CdGeO₃ ilmenite by r²SCAN -> shear modulus G 61 GPa, elastic modulus 163 GPa
Cs2PdH6 [Fm-3m], reaction: release_H2 by the RPA on a reaction (on r2SCAN's orbitals) -> RPA H₂ release energy -0.13 eV per molecule